Computed values

Task: estimate the PET-OMat-S (machine-learned potential) result for Mo2SnPb3 [Fmm2].
Answer: bulk modulus 95 GPa